Calculated properties

crystal, space group, system, theory, result
Al3Co, Pnma, -, r²SCAN, theoretical VBM–CBM gap 0.00 eV
Ba2PdAu, P21/m, (101) surface, r²SCAN, E_vac − EF 1.96 eV
BeTaB, P6_3/mmc, -, r²SCAN, ΔEf -0.71 eV atom⁻¹
perovskite sodium magnesium hydride, -, -, HSE, theoretical VBM–CBM gap 4.57 eV